{"formula": "NaGa5S9", "sg": "P1", "case": "middle pair", "xc": "DFT (PBEsol)", "pair interaction energy E_int (negative values indicate attraction) [eV]": 0.290}
{"formula": "PtGaS", "sg": "P21", "xc": "DFT (r2SCAN)", "directionally averaged hole effective mass (harmonic mean) [mₑ]": 0.275}
{"formula": "orthorhombic TiTaNi₂Si₂", "sg": "Amm2", "xc": "DFT (r2SCAN)", "heat of formation [eV atom⁻¹]": -0.36}
{"formula": "hexagonal Y₃NiIn₂Ga₃ (10-10)", "sg": "P-62m", "case": "12.3 Å thick layer", "xc": "BEEF-vdW", "remark": "doubtful: it includes the strain energy of another functional's geometry", "surface energy γ [J m-2]": 0.87}